| Crystal | Symmetry | Functional | Rms displacement at 298 K (Ca, a) [Å] | Rms displacement at 298 K (Ca, b) [Å] | Rms displacement at 298 K (Ca, c) [Å] | Rms displacement at 298 K (Bi, a) [Å] | Rms displacement at 298 K (Bi, b) [Å] | Rms displacement at 298 K (Bi, c) [Å] |
|---|---|---|---|---|---|---|---|---|
| orthorhombic Ca₃BiTe | Cmce | r2SCAN+rVV10 | 0.126 | 0.110 | 0.111 | 0.103 | 0.109 | 0.107 |